Ga vacancy near the SiO2/Al0.25Ga0.75N interface, polar faces, in Al0.25Ga0.75N, 3.9 Å from interface 2 (Al0.25Ga0.75N (000-1), N face, against SiO2), 4 N neighbours; r2SCAN meta-GGA (remark: one site in one model; the defect moves or rebonds away from this site; includes a wider rearrangement of the stack; not converged with the cell's size; the same calculation in HSE06 missed its lab check); defect effective U parameter centered on charge state +3 0.70 eV
N on O's site near the interface of amorphous Al2O3 on amorphous InGaZnO4, 0.6 Å into the amorphous InGaZnO4 from interface 2, at a site bonded to 1 Al + 1 Ga + 1 In; r2SCAN meta-GGA (remark: one site in one model; includes a wider rearrangement of the stack; not converged with the cell's size; an unsure charge correction; the same calculation in HSE06 missed its lab check); defect effective U parameter centered on charge state +2 -1.10 eV; defect effective U parameter centered on charge state +1 1.30 eV
an In vacancy near the interface of pseudomorphic In0.5Ga0.5As on InP(001), 0.8 Å into the InP from interface 1, at a site bonded to 2 As + 2 P; HSE06 hybrid DFT (remark: one site in one model; the defect moves or rebonds away from this site; a broken-symmetry spin state; this method missed its lab check); defect effective U parameter centered on charge state -1 -0.38 eV
O interstitial in amorphous In-Ga-Zn-O (In:Ga:Zn = 3:1:2), where the defect of charge 0 is a peroxide species, first O coordinated to Zn at 1.99 Å and In at 2.29 and 2.36 Å, second to In at 2.15 and 2.48 Å; HSE06 hybrid DFT (remark: a learned potential made the glass; not checked against measurements, and a related check on crystals missed; a single hole may be bound too weakly; one site in one model); effective correlation energy U_eff -0.55 eV
V_O defect in the interface region of Al2O3 on Ge(001), 0.6 Å into amorphous Al2O3 from interface 2, the lower Ge(001) face against Al2O3, site bonded to 1 Al + 2 Ge; HISS (remark: one site in one model; includes a wider rearrangement of the stack; not converged with the cell's size; the same calculation in HSE06 missed its lab check); defect effective U parameter centered on charge state -1 -1.42 eV
Ga vacancy near the SiO2/GaN interface, polar faces, in GaN, 1.2 Å from interface 2 (GaN (000-1), N face, against SiO2), 4 N neighbours; HSE06 hybrid DFT (remark: one site in one model; includes a wider rearrangement of the stack; not converged with the cell's size; this method missed its lab check); defect effective U parameter centered on charge state +3 1.57 eV; defect effective U parameter centered on charge state +2 0.39 eV; defect effective U parameter centered on charge state +1 0.12 eV
Ga replacing Hf near the interface of an amorphous HfO2 layer on amorphous In3GaZn2O8, a-HfO2 side, 5.8 Å from interface 2, site with 6 O nearest neighbors; HSE06 hybrid DFT (remark: one site in one model; involves a charge at which the stack's own anions bond to each other; this method missed its lab check); defect effective U parameter centered on charge state 0 -0.70 eV
a Ge vacancy near the interface of SiO2 on Ge(001), 0.8 Å into the Ge from interface 1, at a site bonded to 2 Ge + 2 O; HISS (remark: one site in one model; a nearby site is lower; a lower state of another sort isn't counted; includes a wider rearrangement of the stack; the carrier is trapped on other atoms nearby; not converged with the cell's size; the same calculation in HSE06 missed its lab check); defect effective U parameter centered on charge state -1 0.48 eV
O vacancy close to the interface between SiO2 and 4H-SiC(1-100), a-SiO2 side, 2.0 Å from interface 1, site with 2 Si nearest neighbors; HSE06 hybrid DFT (remark: one site in one model; a nearby site is lower; a lower state of another sort isn't counted; the carrier is trapped on other atoms nearby; this method missed its lab check); defect effective U parameter centered on charge state 0 4.21 eV; defect effective U parameter centered on charge state -1 0.76 eV
N on O's site in amorphous Ga-Zn oxide (Ga:Zn = 1:2), at an O site originally bonded to Ga at 1.85 Å, Zn at 2.01 Å, Zn at 2.01 Å, Zn at 2.10 Å; DD-PBE0 (remark: a learned potential made the glass; not checked against measurements, and a related check on crystals missed; a single hole may be bound too weakly; one site in one model; may include the glass's own relaxation); effective correlation energy U_eff -0.29 eV
N interstitial defect near the interface between SiO2 and the underlying Si3N4, 1.2 Å deep in the amorphous SiO2 measured from interface #1, number of bonds: 1 to N for charge +3 e, 3 to Si for charge -3 e; HISS (remark: one site in one model; the defect moves or rebonds away from this site; its depth differs with its charge; the same calculation in HSE06 missed its lab check); defect effective U parameter centered on charge state 0 1.05 eV
interstitial O near the interface of amorphous Al2O3 on amorphous SiO2, 5.5 Å into the amorphous SiO2 from interface 1, bonded to 2 Si at charge +1, bonded to 2 Si at charge -2; TASK (remark: one site in one model; includes a wider rearrangement of the stack; the defect moves or rebonds away from this site; not converged with the cell's size; its depth differs with its charge; the same calculation in HSE06 missed its lab check); defect effective U parameter centered on charge state 0 1.17 eV; defect effective U parameter centered on charge state -1 -1.12 eV